Computed values

- PdAg2 in C2/m, (100) surface, 9.2 Å film: PBE density of states within about 0.2 eV of the Fermi level 0.306 states/eV per atom
- cobalt nickel silicide (CoNi2Si6) in Immm: LDA density of states within about 0.2 eV of the Fermi level 0.154 states/eV per atom
- CoPd in C2/m: PBE density of states within about 0.2 eV of the Fermi level 1.176 states/eV per atom, mean Fermi velocity 2.657 10⁵ m/s, spin polarisation near the Fermi level -78.05 %, largest spin moment on one atom 1.968 μB [lab value: CoPd (phase not stated): ordered moment = 2 μB (for Co, neutron diffraction)]
- intermetallic Co2PdNi (110) in Pmmm, 6.2 Å film: r2SCAN density of states within about 0.2 eV of the Fermi level 0.821 states/eV per atom, spin polarisation near the Fermi level -69.18 %, largest spin moment on one atom 2.062 μB